DFT results

bismuth phosphate (BiPO4) in Cmcm, No. 63 was studied in DFT (r2SCAN), where its formation energy equals -2.1 eV per atom. Experiment gives BiPO4 (monoclinic, P21/c) a formation enthalpy of -1173 kJ/mol.

CGe3 in P3m1, No. 156 was studied in DFT (PBE), where its formation energy equals 0.5 eV per atom.

Within DFT (PBE), ScGaS2Se in P2/m (remark: doubtful: it includes the strain energy of another functional's geometry) is found to have a formation energy of -1.0 eV per atom.

Within DFT (PBEsol), the yttrium aluminum nitride YAlN2 in I41/amd, No. 141 is found to have a formation energy of -1.4 eV per atom.